DFT results

β-Ga2O3:Se (C2/m) with [Se] = 1.6×10²¹ cm⁻³ (4.17% of the Ga sites), dopants: neutral and periodic, site neighbors: 4 O, lattice: undoped r2SCAN, site symmetry: m, SOC: off
functional: HSE06 on r2SCAN geometries
remark: not checked against measurements; another form is close in energy, and other methods may prefer it
calculated centroid of the minority-spin Se p-derived in-gap level, measured from the valence band maximum: 4.17 eV
calculated lower edge of the minority-spin Se p in-gap level relative to the valence band maximum: 4.13 eV
calculated E_top of the minority-spin Se p gap level − E_VBM: 4.20 eV
electron filling of the spin-minority Se p-derived gap level: 0.0 %
Se weight of the minority-spin Se p gap level: 56 %